[DFT-PBEsol] rhombohedral Al2CuAg2 in R3m, #160, neutral vacant Ag site (next to 9 Ag and 3 Cu), 35-atom cell: DOS within ~0.4 eV of EF = 0.308 states/eV per atom